Computed values

compound	space group	system	functional	remark	result
Fe1 Mn1 Sn4	I422	(100) face, t_film = 6.5 Å	PBEsol+DMFT	-	max. long-lived d moment (PM state) 3.335 Bohr magnetons; max. instantaneous d moment 3.504 Bohr magnetons
Y2Ru3Cu	R-3m	neutral Ru vacancy, 24-atom cell, from the pure elements	r2SCAN	-	formation energy E_f 1.58 eV
As2 Hf1 Ni7	I4/mmm	neutral hafnium-site vacancy, 50-site supercell	PBEsol	-	electronic DOS in a window of about ±0.4 eV centered on the Fermi energy 0.543 states/eV per atom
O9 Te4	R3̄	-	LDA	-	calculated largest energy gap near the Fermi level 2.319 eV; calculated HOMO-LUMO energy gap ΔE_HL 2.319 eV
Mo	-	(001)-oriented film, around 8 Å in thickness	HSE12s	-	work function 4.22 eV
Co1 Mg1 Rh1 Si1	F4̄3m	-	HSE06	doubtful: it includes the strain energy of another functional's geometry	formation energy -0.53 eV atom⁻¹
Ba1 Sc1 Si1	P4/nmm	-	r²SCAN-L	-	electronic DOS in a window of about ±0.2 eV centered on the Fermi energy 1.020 states/eV per atom
BaAg2SiSe2Te2	Fmm2	(110) surface, 3.6 Å film	HSE06	-	conduction band minimum below the vacuum level 3.29 eV
SrAgGe3	I4mm	neutral Ag vacancy, 25-atom cell	PBEsol	-	electronic DOS in a window of about ±0.4 eV centered on the Fermi energy 0.318 states/eV per atom
Al1 Cl1 O1	Pca2₁	nanosheet, 1-layer	HSE12s	-	calculated band gap E_g 6.04 eV
Co2 Ni1 Ta1	-	(100)-oriented film, thickness ~9 Å, Cu replacing the outermost Co atoms	HSE06	-	electronic DOS in a window of about ±0.2 eV centered on the Fermi energy 0.365 states/eV per atom; spin polarisation in the vicinity of the Fermi level -1.41 %; highest spin moment of any atom 1.711 Bohr magnetons
Mo2 Ti1	I4/mmm	(110) face, t_film = 4.4 Å	PBEsol	-	electronic DOS in a window of about ±0.2 eV centered on the Fermi energy 1.648 states/eV per atom
Cr1 Ir1 Mn1 Si1	F4̄3m	(110) face, t_film = 4.1 Å	vdW-DF-cx	-	work function 4.31 eV
O4 Ti1 V1	C2/m	(001) face, t_film = 18.5 Å	MVS	-	highest spin moment of any atom 0.969 Bohr magnetons
bcc Cr	-	substitutional lead, 1/32 substitution	r²SCAN+rVV10	-	electronic DOS in a window of about ±0.4 eV centered on the Fermi energy 0.664 states/eV per atom
Cd1 O1	Fm3̄m	lutetium substituting for cadmium, 12.5% Lu substitution	r2SCAN	-	electronic DOS in a window of about ±0.4 eV centered on the Fermi energy 0.077 states/eV per atom
Ag3 La4 Pd1	P4/mmm	(110) face, t_film = 5.3 Å	HSE06	-	work function 2.67 eV
Ta3Sn	Pm-3n	Ir substituting for Sn, 1 in 8	PBEsol	-	electronic DOS in a window of about ±0.4 eV centered on the Fermi energy 0.934 states/eV per atom
LaCu2GeSi	I4mm	neutral Cu-on-Si antisite, 25-atom cell, from the pure elements	PET-MAD-S 1.6 (machine-learned potential)	-	formation energy E_f 1.14 eV
C1 In2 Ni6	Fm3̄m	-	r2SCAN	-	electronic DOS in a window of about ±0.2 eV centered on the Fermi energy 0.634 states/eV per atom
Ag1 S4 Zr2	Fd3̄m	selenium substituting for sulfur, 1/32 substitution	r2SCAN	-	cell parameter a 10.74 angstrom; doped-site bond distance d_avg, averaged over the 4 nearest neighbours 2.677 angstrom; volumetric strain based on volume per atom 0.441 %
Al1 Sc1 Zr1	I4mm	(100) face, t_film = 11.0 Å	r2SCAN	-	avg. NN distance r_NN 2.914 angstrom; slab thickness between the outermost nuclei 9.501 angstrom; minimum atomic pair distance r_min 2.814 angstrom
N6 Nb1 Ti1 W4	Pmm2	-	r2SCAN	-	cell parameter a 2.882 angstrom; b lattice parameter 8.525 angstrom; length of lattice vector c 4.980 angstrom
Cd3 Se4 Sn1	I4̄2m	(100) face, t_film = 6.2 Å	HSE06	-	calculated band gap E_g 1.72 eV